Task: estimate the r²SCAN result for substitutional Mn on the Co site in orthorhombic TiTaRuCo (space group Pmmm) (1 of 8 replaced).
Answer: DOS near EF (about ±0.4 eV) 0.474 states/eV per atom, degree of spin polarisation around EF 44.99 %, net spin magnetic moment per cell 12.17 Bohr magnetons and maximum site-projected spin moment 1.629 Bohr magnetons

Q: What does r2SCAN+SOC give for a neutral missing Pt atom (site 4 of 5) in tetragonal NbPt12Al3 (space group P4/mmm) (simulation box of 32 atoms)?
A: The DOS near EF (about ±0.4 eV) is 0.434 states/eV per atom.

Q: What does HSEsol give for Na substituting for Pd in PdSe2 (space group Pa-3) (1 in 8)?
A: The DOS near EF (about ±0.4 eV) is 0.409 states/eV per atom.

Q: What does r²SCAN give for substitutional Ba on the Sr site (12-fold site) in monoclinic Sr3Pt4Ge2 (space group C2/m) (1 of 9 replaced)?
A: The DOS near EF (about ±0.4 eV) is 0.409 states/eV per atom.